DFT results

| compound | system | functional | remark | Bader charge of the reacting C atom at the transition state [e] | Bader charge of the reacting H atom at the transition state [e] |
|---|---|---|---|---|---|
| clean Ir(111) | reaction RuCp2 → C10H9Ru* + H* (dissociative adsorption), 1.02 nm² cell | r2SCAN+rVV10 | the saddle may be that of another motion | -0.16 | 0.03 |
| β-phase Ga2O3(010) surface after hydroxylation, with areal densities of 5.8 nm⁻² for terminal OH and 5.8 nm⁻² for bridging OH | reaction O-GaEt2* + O3 → O-GaEt(CH2CH2-OOOH)* (oxidant's insertion; following O-H* + GaEt3 → O-GaEt2* + C2H6; the grafted Ga is bonded to one O and one OH of the surface), 1.37 nm² cell | r2SCAN+rVV10 | - | -0.11 | 0.33 |